{"compound": "reaction SiH4* + I* → SiH3* + HI* on Si-terminated NbSi2(10-12) precovered with 5.2 I per nm²", "system": "1.53 nm² of surface per periodic cell", "method": "harmonic transition-state theory on optB88-vdW//rev-vdW-DF2", "remark": "the same calculation in rev-vdW-DF2 missed its lab check on clean surfaces' barriers; the layer rearranges into a higher form than its reference, and a lower one may exist; an adsorbed state may be short-lived; the barrier may be too high, as the path starts above the reactants' lowest state", "log10 of the backward rate constant in site⁻¹ s⁻¹ at 300 °C and unit coverages": -3.0}
{"compound": "fluorinated monoclinic HfO2(-111) surface with 18.3 F atoms per nm²", "system": "one impact of a neutral 50 eV Ne atom, normal impact, in-plane distance from the aim point 1.14 Å for F (height 1.0 Å) and 1.30 Å for Hf (depth 0.5 Å), sample at 0 K, depths referenced to the topmost host atom, negative outward", "method": "r2SCAN molecular dynamics", "remark": "one trajectory, not a mean", "projectile–nearest-atom separation at 0.6 fs [angstrom]": 2.79, "projectile–nearest-atom separation at 3.6 fs [angstrom]": 2.21, "projectile–nearest-atom separation at 6.6 fs [angstrom]": 1.70, "projectile–nearest-atom separation at 9.7 fs [angstrom]": 1.38, "projectile–nearest-atom separation at 13.1 fs [angstrom]": 1.59, "projectile–nearest-atom separation at 16.5 fs [angstrom]": 1.69}